First-principles data

Calculations on orthorhombic Sc2Hf3B2C4 in Cmcm, no. 63 with DFT-r2SCAN yield a K0 of 193 GPa.
Calculations on monoclinic ZrCo2Be2 in C2/m, no. 12 (spin-paired calculation) with DFT-r2SCAN yield a heat of formation of -0.12 eV atom⁻¹.
With DFT-r2SCAN, we obtain for the cubic Ta6FeIr(201) surface in Pm-3, no. 200 an electron work function of 4.29 eV.
With r2SCAN+U, we obtain for Zr10IrVO24 in P1 a net magnetization of 0.00 Bohr magnetons per atom.
With r2SCAN+rVV10, we obtain for trigonal Al2CrTe4 in P-3m1, no. 164 a heat of formation of -0.46 eV atom⁻¹.
Calculations on AgCoSbTe3 in P21 with r2SCAN+rVV10 yield a heat of formation of -0.07 eV atom⁻¹.
Calculations on triclinic Ca2Y2HfSi3O13 in P-1, no. 2 with DFT-HSE06 yield a calculated bandgap energy of 6.91 eV.
With DFT-r2SCAN, we obtain for triclinic KCrO3F in P1, no. 1 a mean atomic volume of 16.0 Å3/atom.